1. C impurity in Al22Ga9In5N36: HSE06 momentum matrix elements and transition energies electron radiative capture coefficient 0.257 10⁻¹³ cm³/s
2. Mg impurity in GaN: HSE06 momentum matrix elements and transition energies electron radiative capture coefficient 2.33 10⁻¹³ cm³/s
3. Ba–O center in Al1Ga34In1N36: HSE06 momentum matrix elements and transition energies electron radiative capture coefficient 1.41 10⁻¹³ cm³/s
4. As impurity in Al9Ga27N36: HSE06 momentum matrix elements and transition energies electron radiative capture coefficient 5.32 10⁻¹³ cm³/s